Computed values

TASK run on near-interface C_O in an a-HfO2/a-InGa3Zn2O8 stack, 1.9 Å into the a-InGa3Zn2O8 from interface 1 (remark: one site in one model; the glass itself may hold the carrier; includes a wider rearrangement of the stack; an unsure charge correction; the same calculation in HSE06 missed its lab check) finished: thermodynamic transition level ε(+6/+4) relative to the valence band maximum of amorphous InGa3Zn2O8 = 2.49 eV